Computed values

[r²SCAN+SOC] HfPd3Ga2 (P-3m1), neutral Ga vacancy (next to 3 Ga, 3 Hf and 8 Pd), 36-atom cell: near-Fermi-level density of states (DOS, window half-width ≈ 0.4 eV) = 0.418 states/eV per atom
[DFT-r2SCAN] Pb3Hg3SeTe4S (Cm): effective mass of electrons = 0.25 mₑ
[DFT-HSE06] trigonal niobium sulfide (NbS) (P-3m1, #164), substitutional bismuth on the niobium site (Bi_{Nb}), 1 in 18: near-Fermi-level density of states (DOS, window half-width ≈ 0.4 eV) = 0.476 states/eV per atom
[PET-MAD-S 1.6 (machine-learned potential)] rhombohedral ordered AlAs0.125P0.375Sb0.5 (R-3m, #166): volume = 19.9 Å^3/atom
[DFT-r2SCAN] MnFe2Ni3 (P4/nmm), (101) surface, 9.9 Å film: theoretical bandgap = 0.00 eV
[DFT-HSE06] monoclinic Ge2TeSe4S2 (Cm, #8) (remark: doubtful: it includes the strain energy of another functional's geometry): formation energy = -0.04 eV atom⁻¹
[r²SCAN+SOC] TaW3Se6Te2 (P-6m2), neutral Te vacancy, 36-atom cell, from the pure elements (remark: doubtful: it includes the strain energy of another functional's geometry): energy of formation = 2.08 eV
[DFT-r2SCAN] tetragonal RhSn2 intermetallic (I4/mcm, #140), substitutional arsenic on the tin site (As_{Sn}), 1 in 16: near-Fermi-level density of states (DOS, window half-width ≈ 0.4 eV) = 0.370 states/eV per atom
[DFT-PBEsol] 3R-LaCuO2, substitutional lutetium on the lanthanum site (Lu_{La}), 1 in 8: lattice parameter a = 3.774 Å, lattice parameter c = 16.78 Å, ⟨dNN⟩ (dopant site, 6-fold coordination) = 2.270 Å, change in average atomic volume = -2.420 %
[DFT-PBEsol] monoclinic Ti4W intermetallic (P21/m, #11): volume = 16.2 Å^3/atom
[HSE12] LaZrPd2Sb2, (11-20) film, about 9 Å thick (on the ordered crystal's own axes), with Gd for the outermost La: theoretical bandgap = 0.00 eV
[rVV10] Sb4SeTe5 (Cm), I substituting for Te (site 3 of 5), 1 in 15 (remark: doubtful): energy of substitution = -0.43 eV
[DFT-r2SCAN] L12 TiAl3 (Pm-3m, #221), substitutional hafnium on the titanium site (Hf_{Ti}), 1 in 8: near-Fermi-level density of states (DOS, window half-width ≈ 0.4 eV) = 0.504 states/eV per atom
[DFT-r2SCAN] H2V2O5 (C2/m), (100) surface, 17.9 Å film: near-Fermi-level density of states (DOS, window half-width ≈ 0.2 eV) = 0.334 states/eV per atom, spin polarisation near the Fermi level = 100 %, maximum local spin moment = 1.056 μB
[DFT-HSE06] cubic PtAg3 intermetallic (Pm-3m, #221), substitutional gold on the silver site (Au_{Ag}), 1 in 24: near-Fermi-level density of states (DOS, window half-width ≈ 0.4 eV) = 0.233 states/eV per atom
[DFT-HSE06] cubic chromium manganese ruthenium antimonide (CrMnRuSb) (F-43m, #216), neutral manganese vacancy (V_{Mn}), 32-atom cell, from the pure elements (remark: doubtful: it includes the strain energy of another functional's geometry): energy of formation = 0.17 eV
[DFT-r2SCAN] tetragonal LiAg2SbS4 (I-4, #82), neutral silver-on-antimony antisite (Ag_{Sb}), 32-atom cell: average nearest-neighbor outward relaxation at the defect site = 0.039 Å, maximum host-atom displacement Δr_max = 0.201 Å
[mBEEF] MgNiP (P63/mmc), Te substituting for P, 1 in 8: energy of substitution = 0.81 eV
[PET-OMat-S (machine-learned potential)] PbO (I4/m), Li substituting for Pb, 1 in 12 (remark: doubtful: it includes the strain energy of another functional's geometry): energy of substitution = -0.56 eV
[PET-MAD-S 1.6 (machine-learned potential)] Cr3Si-type Mo3Sn, substitutional scandium on the molybdenum site (Sc_{Mo}), 1 in 24: energy of substitution = -0.63 eV
[DFT-r2SCAN] Ca2Au3Ga4Al (P-4m2), neutral Ca vacancy, 30-atom cell: near-Fermi-level density of states (DOS, window half-width ≈ 0.4 eV) = 0.415 states/eV per atom
[GAM] triclinic ZnFePO5 (P-1, #2), neutral native iron interstitial (Fe_{i}), 32-atom cell (remark: doubtful: the moment doesn't fit the electron count, so bands are partly filled on this k-mesh): theoretical largest gap near EF = 0.580 eV, theoretical energy of the lowest unoccupied state relative to the highest occupied state = 0.000 eV
[r²SCAN+D3(BJ)-ATM] M-fergusonite LuNbO4, substitutional phosphorus on the oxygen site (P_{O}) (4-fold site), 3.12% P: net spin magnetic moment per cell = 1 μB, maximum local spin moment = 0.408 μB
[DFT-PBEsol] tetragonal barium zinc gallium silicide (Ba2ZnGa4Si3) (P-4m2, #115), neutral silicon vacancy (V_{Si}) (4-fold site), 30-atom cell: near-Fermi-level density of states (DOS, window half-width ≈ 0.4 eV) = 0.293 states/eV per atom
[r²SCAN+rVV10] tetragonal NiAgCu2 intermetallic (I4/mmm, #139): volume = 12.4 Å^3/atom
[DFT-HSE06] Cd2Mn3O8 (C2/m), (110) surface, 10.0 Å film (remark: not the ground state): net spin moment = 0.69 Bohr magnetons per atom
[r²SCAN+SOC] rhombohedral Ti3WRu4 intermetallic (R-3m, #166): near-Fermi-level density of states (DOS, window half-width ≈ 0.4 eV) = 0.993 states/eV per atom
[DFT-PBEsol] Mg4AgIn5 intermetallic, (110)-oriented film, about 9 Å thick, with Ga for the outermost In: average nearest-neighbor distance = 2.962 Å, vertical distance between the top and bottom atoms = 6.941 Å
[DFT (LDA)] In2AlPSb2 (I-4m2), (100) surface, 8.8 Å film (remark: doubtful: it includes the strain energy of another functional's geometry): surface energy σ = 0.62 J/m^2
[DFT-HSE06] tetragonal potassium sodium manganese chloride (K2NaMnCl6) (I4/m, #87), neutral native chlorine interstitial (Cl_{i}), 30-atom cell: maximum local spin moment = 3.895 μB
[WC] cubic magnesium aluminum niobium oxide (Mg4AlNbO8) (F-43m, #216), neutral aluminum vacancy (V_{Al}), 56-atom cell: theoretical largest gap near EF = 2.741 eV, theoretical energy of the lowest unoccupied state relative to the highest occupied state = 0.306 eV
[DFT-PBEsol] V5W4Ru intermetallic, (101)-oriented film, about 9 Å thick ({510} on the underlying cubic axes), with Cr for the outermost V: net spin moment = 0.21 Bohr magnetons per atom